Calculations on a neutral Zn-on-La antisite defect in ordered LaZn2Ga0.5Al1.5 (space group P-4m2) (30-atom cell, from the pure elements) with r2SCAN+SOC (remark: doubtful: it includes the strain energy of another functional's geometry) yield an energy of formation of 4.3 eV. With SevenNet-l3i5 (machine-learned potential), we obtain for a neutral vacancy on the In sublattice (next to 4 In and 8 Sc) in Sc2HfIn3 (space group P4/mmm) (24-atom cell, from the pure elements) an energy of formation of 2.1 eV. Calculations on a neutral H interstitial defect in La3Ru2 (space group R-3c) (30-atom cell, La-rich) with optB88-vdW (remark: doubtful: it includes the strain energy of another functional's geometry) yield an energy of formation of 0.3 eV. Calculations on a neutral vacancy on the Ge sublattice in IrGeP (space group Pmn21) (24-atom cell, from the pure elements) with MACE-MPA-0 (machine-learned potential) yield an energy of formation of 2.3 eV.